Within r2SCAN+rVV10, the etch step CH3Cl(g) → CH3 (on 1 Ni) + Cl (on 1 Ni) (CH3Cl breaking its C-Cl bond) on NiO (100) surface, no adsorbates (lateral cell area of 1.38 nm²) (remark: a structure isn't fully relaxed; its electronic state is in doubt; no Hubbard U) is found to have an interatomic Cl-C distance in the activated complex (bond cleaved by the reaction) of 2.94 Å and a lower bound on the imaginary frequency of the transition state of 159 cm-1.
Within r2SCAN+rVV10, the etch step CH3Cl(g) → CH3 (on 1 Al and 1 N) + Cl (on 1 Al) (CH3Cl breaking its C-Cl bond) on bare (10-10)-oriented AlN substrate (periodic slab with a lateral area of 0.93 nm²) is found to have a chlorine–carbon separation in the transition state for the bond that breaks of 2.25 Å and a lower bound on the imaginary frequency of the transition state of 528 cm-1.
The etch step CCl4(g) → CCl3 (on 1 Ge) + Cl (on 1 Ge) (CCl4 breaking its C-Cl bond) on clean Ge(100) surface in the p(2×2) buckled-dimer reconstruction (lateral cell area of 1.28 nm²) was studied in r2SCAN+rVV10, where its interatomic Cl-C distance in the activated complex (bond cleaved by the reaction) equals 2.28 Å and its lower bound on the imaginary frequency of the transition state equals 224 cm-1.